DFT results

Task: estimate the r2SCAN with spin–orbit coupling result for hole carriers in wurtz-stannite AgCd2GaS4.
Answer: highest power factor over relaxation time (300 K) 7.9 ×10¹⁰ W/(m K² s), highest power factor over relaxation time (600 K) 19 ×10¹⁰ W/(m K² s) and highest power factor over relaxation time (900 K) 26 ×10¹⁰ W/(m K² s)

Task: estimate the HSE06 with spin–orbit coupling result for monoclinic SrBiCuSe3 (P21/m, No. 11).
Answer: undoped carriers of each sign (600 K) 2.1e+16 per cm³ and undoped carriers of each sign (900 K) 6.7e+17 per cm³

Q: What does HSE06 with spin–orbit coupling give for hole carriers in triclinic Cs2Al2O(PO4)2 (P-1, No. 2) (remark: The holes are so heavy that they may hop rather than move in bands, which the calculation assumes)?
A: The Seebeck coefficient at 600 K (doping 1e+18 per cm³) is 814 μV/K, the Seebeck coefficient at 600 K (doping 1e+19 per cm³) is 615 μV/K, the Seebeck coefficient at 600 K (doping 1e+20 per cm³) is 417 μV/K and the Seebeck coefficient at 600 K (doping 1e+21 per cm³) is 219 μV/K.

Task: estimate the DFT-r2SCAN result for rhombohedral SrIn2SnO6 (R-3, No. 148).
Answer: highest phonon frequency 595 cm-1, highest longitudinal phonon frequency at gamma 595 cm-1, mean phonon frequency 323 cm-1, Debye temperature of the mean phonon frequency 620 K, widest phonon gap 22 cm-1 and zero point energy 60.1 meV/atom

Q: What does DFT-r2SCAN give for Ca2ScSbO6 (P21/c)?
A: The electron Frohlich coupling is 2.48, the electron polaron binding is 184 meV, the electron polaron mass is 1.3 m_e and the mean longitudinal polar phonon is 72 meV.

Task: estimate the r2SCAN with spin–orbit coupling result for monoclinic Zn2Sn2As3N (C2, No. 5) (remark: The undoped crystal's own electrons and holes change the coefficient by 10 μV/K or more up to 10¹⁹ per cm³ at 300 K, up to 10²⁰ at 600 K and up to 10²⁰ at 900 K, and the second set's often at heavier doping and lower temperature too. Those values, of which some even have their sign reversed, hang on the gap, and on giving electrons and holes the same relaxation time. r2SCAN usually makes a gap too narrow. HSE06 gives these bands a gap of 0.27 eV).
Answer: undoped conductivity over relaxation time (best conducting, 300 K) 1.1 ×10¹⁸ per Ω m s, undoped conductivity over relaxation time (best conducting, 600 K) 2.9 ×10¹⁸ per Ω m s, undoped conductivity over relaxation time (best conducting, 900 K) 5.1 ×10¹⁸ per Ω m s, undoped conductivity over relaxation time (second, 300 K) 0.43 ×10¹⁸ per Ω m s, undoped conductivity over relaxation time (second, 600 K) 1.3 ×10¹⁸ per Ω m s and undoped conductivity over relaxation time (second, 900 K) 2.6 ×10¹⁸ per Ω m s

Task: estimate the PBEsol with spin–orbit coupling result for cubic RhIrAl2 (Fm-3m, No. 225).
Answer: phonon energy below which half of the resistivity at 77 K lies 16 meV

Q: What does DFT-r2SCAN give for rhombohedral Mg4HgS5 (R3m, No. 160) (remark: signs depend on the cell's orientation)?
A: The electrons' part of the Pockels coefficient (r22) is -2.00 pm/V, the electrons' part of the Pockels coefficient (r51) is -0.77 pm/V, the electrons' part of the Pockels coefficient (r13) is -0.72 pm/V and the electrons' part of the Pockels coefficient (r33) is 1.00 pm/V.